| Crystal | Symmetry | Case | Method | Result | experimental value |
|---|---|---|---|---|---|
| Ni-Fe compound Ni3Fe | P6_3/mmc, no. 194 | - | DFT (PBEsol) | N(E) within ~0.2 eV of E_F 0.808 states/eV per atom; degree of spin polarisation around E_F -60.08 %; largest local spin magnetic moment μ_spin 2.768 μB; spin-orbit-induced magnetic anisotropy energy (positive for an easy axis) 0.038 meV per atom; magneto-crystalline anisotropy energy (MAE) per volume (positive values favour an easy axis) 0.569 MJ/m³; local orbital moment on the most magnetic species 0.053 μB | Ni3Fe (Pm-3m): ordered moment 3 μB (for Fe, ordered alloy, approximate value, neutron scattering); Ni3Fe (Pm-3m): magnetic anisotropy constant -0.0025 MJ/m³ (K1, atomically ordered) |
| hafnium tantalum tin sulfide (HfTaSnS6) | P3m1, no. 156 | cell parameters taken from HfTaSnSe6 | r2SCAN+D3(BJ) | N(E) within ~0.2 eV of E_F 0.285 states/eV per atom | - |
| La-Fe-Bi compound La6FeBi2 | P-62m, no. 189 | - | optB86b-vdW+U+SOC | N(E) within ~0.2 eV of E_F 1.455 states/eV per atom; largest local spin magnetic moment μ_spin 0.607 μB; maximum magnitude of the site-projected orbital moment 0.040 μB | - |
| Ta-Nb compound Ta2Nb7 | C2/m, no. 12 | under an applied pressure of 8 GPa | r2SCAN+rVV10 | N(E) within ~0.2 eV of E_F 1.300 states/eV per atom | - |
| PdTeSe | Pmn2_1, no. 31 | - | DFT (PBEsol) | N(E) within ~0.2 eV of E_F 0.579 states/eV per atom; modulus of rigidity (Hill average) 16.68 GPa; Hill Young's modulus E_H 47.23 GPa; Poisson's ratio from the Hill-averaged bulk and shear moduli 0.416; v_L (polycrystal) 3.869 km s⁻¹; v_t (polycrystal) 1.471 km s⁻¹ | - |
| scandium gallium germanide (Sc4Ga3Ge) | Pmm2, no. 25 | - | DFT (PBEsol) | N(E) within ~0.2 eV of E_F 0.793 states/eV per atom | - |
| ruthenium monosilicide | Fm-3m, no. 225 | - | GW (G₀W₀@PBEsol) | N(E) within ~0.2 eV of E_F 0.367 states/eV per atom | - |
| Ca-Y-Li-Pb compound CaYLi2Pb2 | P-3m1, no. 164 | cell parameters taken from CaYLi2Sn2 | HSE12s | N(E) within ~0.2 eV of E_F 0.387 states/eV per atom | - |
| PtTaS2Se2 | C2/m | - | r2SCAN+D3(BJ) | N(E) within ~0.2 eV of E_F 0.569 states/eV per atom | - |
| AuSbSe | C2/m, no. 12 | under an applied pressure of 6 GPa | BEEF-vdW | N(E) within ~0.2 eV of E_F 0.289 states/eV per atom | - |
| Ta-V-W compound Ta2V3W | R-3m, no. 166 | -2% (11-20) biaxial strain | hybrid DFT (HSE06) | N(E) within ~0.2 eV of E_F 0.253 states/eV per atom; E(ε) − E(0) 15.71 meV per atom; mean in-plane stress σ_∥ (positive = tensile) -8.405 GPa | - |
| ordered Zr0.5Ti1.5BiP | P3m1, no. 156 | - | DFT (LDA) | N(E) within ~0.2 eV of E_F 0.385 states/eV per atom; modulus of rigidity (Hill average) 70.23 GPa; Hill Young's modulus E_H 176.8 GPa; second-order elastic constant C11 187.2 GPa; second-order elastic constant C12 81.65 GPa; second-order elastic constant C13 93.21 GPa | - |